When cubic MnZn [Pm-3m] is calculated with PET-OMat-S (machine-learned potential) (remark: not the ground state), the atomic volume is 13.6 Å3/atom.
We ran PBE+D3(BJ) on orthorhombic AsB₃InN₃ [Pmm2] and found that its atomic volume is 18.7 Å3/atom.
When Co2NBr [P3m1] is calculated with PET-OMat-S (machine-learned potential), the atomic volume is 14.2 Å3/atom.
We ran DFT-r2SCAN on hexagonal C₃Mo₂W [P-6m2] and found that its atomic volume is 10.4 Å3/atom.
We ran DFT-PBE on cubic C₃Si₅ [P-43m] (+1.5% biaxial strain in the (001) plane) and found that its atomic volume is 13.0 Å3/atom.
We ran RPBE on orthorhombic C₂Nb₂STa₂Te [Pmm2] and found that its atomic volume is 15.3 Å3/atom.
We ran PET-MAD-S 1.6 (machine-learned potential) on TiSi3O8 [Cmmm] and found that its atomic volume is 8.4 Å3/atom.
We ran DFT (LDA) on tetragonal CSi₁₄Sn [P-42m] and found that its atomic volume is 18.9 Å3/atom.
We ran GFN1-xTB (tight binding) on monoclinic AlB₃N₃P [Cm] (+3% biaxial strain in the (001) plane) and found that its atomic volume is 10.8 Å3/atom.
When orthorhombic Ge₄Pb₂SiSn [Amm2] (-1.5% biaxial strain in the (010) plane) is calculated with DFT-PBE, the atomic volume is 28.8 Å3/atom.
We ran DFT-PBEsol on AuAg2PdIn [R3m] (-2.4% biaxial strain in the (0001) plane) and found that its atomic volume is 16.9 Å3/atom.
We ran DFT-PBE on trigonal Mg₃S₅SeZn₃ [P3m1] (-1.5% uniaxial strain along [11-20]) and found that its atomic volume is 22.0 Å3/atom.